DFT results

At the DFT-r2SCAN level, the (0001) surface of α-gallia (R-3c) (slab thickness = 9.0 Å) shows an ionization potential of 7.04 eV.

According to DFT-PBEsol, a neutral Sn-site vacancy in SnGaTe$_{2}$ (P4/mmm) (vs. pure elements, 32 atoms/cell) (remark: doubtful) has a defect formation energy of 0.56 eV.